First-principles data

Task: estimate the transition-state theory on HSE06-D3(BJ)//r²SCAN+rVV10 result for the reaction O-H* + HfCp(OMe)3 → O-Hf(C5H5)(OMe)2* + MeOH (HfCp(OMe)3 = (cyclopentadienyl)trimethoxohafnium) at a full inhibitor layer of bis(dimethylamino)dimethylsilane (bound by SiMe2(NMe2)2 + H* → SiC4H12N* + C2H7N; 2.1 per nm²), less one molecule per cell, on a-SiO2 (4.1 OH/nm²) (in-plane cell area 1.45 nm², pressure of the gas 10 Pa) (remark: not checked against measurements; one patch of a glass that a learned potential made; the reference layer relaxed to a lower form; the slab has a lower form; with estimated vibrations).
Answer: Arrhenius activation energy Ea with the adsorbed state as initial state, T = 250 °C 0.28 eV, log10 k_fwd (k_fwd in s⁻¹, adsorbed reactant) at 250 °C 6.5, common logarithm of the rate coefficient for the reverse process (per second) at 250 °C 10.2 and log10 of the reactive sticking probability at 250 °C -3.7

Q: What does transition-state theory on HSE06-D3(BJ)//r²SCAN+rVV10 give for the reaction NH2* + EtSH → SEt* + NH3 (EtSH = ethanethiol) on amorphous Si3N4, surface groups: 4.3 NH2/nm² + 4.3 NH/nm² (in-plane cell area 1.16 nm², pressure of the gas 10 Pa) (remark: r2SCAN+rVV10 missed its lab check on sticking probabilities; its edge-sharing tetrahedra may be unusually reactive; one patch of a glass that a learned potential made; the slab has a lower form)?
A: The Arrhenius activation energy Ea with the adsorbed state as initial state, T = 250 °C is 1.13 eV, the log10 k_fwd (k_fwd in s⁻¹, adsorbed reactant) at 250 °C is 0.8, the common logarithm of the rate coefficient for the reverse process (per second) at 250 °C is 0.1 and the log10 of the reactive sticking probability at 250 °C is -9.3.

Q: What does transition-state theory on rev-vdW-DF2//r²SCAN+rVV10 give for the reaction Hf(MeCp)2Me(OMe) → C14H19HfO* + H* (by C-H scission; Hf(MeCp)2Me(OMe) = methoxo(methyl)bis(methylcyclopentadienyl)hafnium) at a full inhibitor layer of acetylacetone (enol) (bound by Hacac → C5H7O2* + ½ H2; 2.7 per nm²) on bare W(110) (1.48 nm² cell, gas at 10 Pa) (remark: not checked against measurements; an unconfirmed saddle; with estimated vibrations)?
A: The Arrhenius activation energy Ea with the adsorbed state as initial state, T = 250 °C is 1.58 eV, the log10 k_fwd (k_fwd in s⁻¹, adsorbed reactant) at 250 °C is -4.6, the common logarithm of the rate coefficient for the reverse process (per second) at 250 °C is 5.4 and the log10 of the reactive sticking probability at 250 °C is -17.8.

Task: estimate the transition-state theory on rev-vdW-DF2//r²SCAN+rVV10 result for the reaction O-H* + Ru(C6H6)(chd) → O-Ru(C6H6)(chd·H)* (Ru(C6H6)(chd) = (benzene)(1,3-cyclohexadiene)ruthenium) on a-Al2O3 (7.2 OH/nm²) (in-plane cell area 1.11 nm², pressure of the gas 10 Pa) (remark: this method missed its lab check on sticking probabilities; a lower path may exist; includes a surface proton's move; one patch of a glass that a learned potential made; other bonds change too; the slab has a lower form).
Answer: Arrhenius activation energy Ea with the adsorbed state as initial state, T = 250 °C 0.90 eV, log10 k_fwd (k_fwd in s⁻¹, adsorbed reactant) at 250 °C 2.5 and log10 of the one-way (forward) rate per site in s⁻¹ at 250 °C, with no reverse reaction -4.2

Task: estimate the transition-state theory on optB88-vdW//r²SCAN+rVV10 result for the reaction [C6H5N]H* + TiCl4 → [C6H5N]TiCl3* + HCl at a full inhibitor layer of aniline (bound by aniline → C6H6N* + ½ H2; 4.5 per nm²), less one molecule per cell, on bare TiN(100) (1.78 nm² cell, gas at 10 Pa) (remark: not checked against measurements; a lower path may exist; from a constrained structure, not a true saddle; the top may be a constrained point on the way into the layer; with estimated vibrations).
Answer: Arrhenius activation energy Ea with the adsorbed state as initial state, T = 250 °C 2.38 eV, log10 k_fwd (k_fwd in s⁻¹, adsorbed reactant) at 250 °C -9.4 and log10 of the reactive sticking probability at 250 °C -3.3

Q: What does transition-state theory on r²SCAN+rVV10 give for the reaction BuPO3H2 → O2P(OH)Bu* + H* (by O-H scission; BuPO3H2 = butylphosphonic acid) on clean Ru(0001) surface (in-plane cell area 1.01 nm², pressure of the gas 10 Pa) (remark: this method missed its lab check on sticking probabilities)?
A: The Arrhenius activation energy Ea with the adsorbed state as initial state, T = 250 °C is 0.11 eV, the log10(A / s⁻¹) for the reaction from the adsorbed state at 250 °C is 12.6, the log10 k_fwd (k_fwd in s⁻¹, adsorbed reactant) at 250 °C is 11.5, the common logarithm of the rate coefficient for the reverse process (per second) at 250 °C is 0.4 and the log10 of the reactive sticking probability at 250 °C is 0.0.

Q: What does transition-state theory on r²SCAN+rVV10 give for the reaction O-H* + hexyne → O-(hexyne·H)* (hexyne = 3-hexyne) on a-HfO2 (6.7 OH/nm²) (in-plane cell area 1.19 nm², pressure of the gas 10 Pa) (remark: this method missed its lab check on sticking probabilities; a lower path may exist; one patch of a glass that a learned potential made)?
A: The Arrhenius activation energy Ea with the adsorbed state as initial state, T = 250 °C is 1.69 eV, the log10(A / s⁻¹) for the reaction from the adsorbed state at 250 °C is 10.8, the log10 k_fwd (k_fwd in s⁻¹, adsorbed reactant) at 250 °C is -5.5, the common logarithm of the rate coefficient for the reverse process (per second) at 250 °C is -12.8 and the log10 of the reactive sticking probability at 250 °C is -14.3.